Q: What does v2-sregTM give for TiCo2Pt [P42/mmc]?
A: The mean density of states in a window of roughly ±0.4 eV centred on EF is 0.710 states/eV per atom, the spin polarization near EF is -53.89 % and the largest local spin magnetic moment μ_spin is 1.169 μB.

Q: What does DFT (PBEsol) give for Ni substituting for Pd (5-fold site) in Y2Pd3ZnSi4 [P-4m2] (1 in 12)?
A: The mean density of states in a window of roughly ±0.4 eV centred on EF is 0.332 states/eV per atom.